According to ωB97X-D3(BJ), the activated complex through which SiHCl3 and GeH4 exchange ligands in the gas phase to form SiH2Cl2 and GeH3Cl (on the S = 0 spin surface) has a Ge-Cl distance (forming bond) of 2.56 Å and a forming-bond Ge-Cl Mayer BO of 0.43.

At the ωB97X-D3(BJ) level, the gas-phase protolysis GeCl4 + CH3SH → GeCl3SCH3 + HCl shows a R_Ge–Cl (reacting bond in reactant 1) of 2.11 Å, a MBO(Ge–Cl) for the reacting bond in the first reactant of 1.12, a Hirshfeld charge of Ge in the first reactant of 0.42 e, a r(H-S) for the reacting bond of reactant 2 of 1.34 Å and a Mayer bond order (MBO) of the reactive H–S bond in the second reactant of 0.98.

At the ωB97X-D3(BJ) level, the protonolysis reaction GeCl2(OH)2(g) + H2O(g) → GeCl(OH)3(g) + HCl(g) shows a R_Ge–Cl (reacting bond in reactant 1) of 2.13 Å, a MBO(Ge–Cl) for the reacting bond in the first reactant of 1.08, a Hirshfeld charge of Ge in the first reactant of 0.54 e, a r(H-O) for the reacting bond of reactant 2 of 0.96 Å and a Mayer bond order (MBO) of the reactive H–O bond in the second reactant of 1.00.